First-principles data

## AlB2-type TiB2 (P6/mmm)
PET-OMat-S (machine-learned potential) results
remark: without LO-TO splitting
highest Γ-point phonon frequency: 884 cm⁻¹

## Ca3NSb (Pm-3m)
DFT-LDA results
remark: without LO-TO splitting
highest Γ-point phonon frequency: 329 cm⁻¹

## antifluorite K2Se (Fm-3m)
DFT (PBEsol) results
remark: without LO-TO splitting
highest Γ-point phonon frequency: 124 cm⁻¹

## full-Heusler LuNi2Sn
DFT (PBEsol) results
remark: without LO-TO splitting
highest Γ-point phonon frequency: 173 cm⁻¹